DFT results

Q: What does rev-vdW-DF2 give for HCOOH adsorbed on bare Cu(111) (coverage 1.14 per nm², intact)?
A: The shortest O_ads–Cu_surf bond distance is 2.16 Å.